Simulation summary

Calculations on NpOBr4 in I4/m with r2SCAN+rVV10 yield an ab-plane hole mass of 2.9 m0 and a m_h* along c of 1.3 m0.
With r2SCAN+rVV10, we obtain for Fr1 Mn1 Te2 in C2/c a spontaneous magnetization of 0.30 T and a spin polarization at the Fermi level of 100 %.
With DFT-r2SCAN, we obtain for Ag5 Ga4 Sr2 in Fmmm a Re ε_r at 633 nm wavelength of -11 and an absorptive part ε_2 of the complex permittivity for 633 nm light of 15.
With r2SCAN+rVV10 shifted to the HSE06 gap, we obtain for Bi2 Cs2 In1 Rb1 in Ibam a theoretical excess of the optical onset over the energy gap of 0.25 eV, a photon energy at which the direct absorption coefficient reaches 10 μm⁻¹ of 1.61 eV, a 589 nm absorption coefficient due to k-conserving transitions of 20 per μm and an ideal solar conversion efficiency of a 0.5 micron thick PV cell without phonon-assisted absorption of 21.1 %.
Calculations on In2CrS4 in Imma with DFT-r2SCAN yield a zz component of the Cr electric-field-gradient tensor in its principal axis system of -3.96 ×10²¹ V/m², an EFG asymmetry parameter η at the Cr site of 0.04, a magnitude of the Cr quadrupole coupling constant of 14.4 MHz and a Cr NQR frequency ν_NQR (highest line) of 7.18 MHz.
With DFT-r2SCAN, we obtain for Cu4 La1 in I-4m2 a mean ε2 over 800–2500 nm (interband only, no Drude term) of 55.
Calculations on In2 O7 V2 in Cm with r2SCAN+U shifted to the HSE06 gap yield a principal refractive index at 589 nm (axis inclined 29° to c) of 2.10, a n_b(589 nm) of 2.11 and a refractive index at 589 nm in a direction 19° from the a axis of 3.49.
Calculations on La2CuO4 (lanthanum cuprate) in Cmce with DFT-r2SCAN yield an effective mass of electrons along the crystallographic a axis of 1.1 m0 and an effective electron mass in the c direction of 1.2 m0.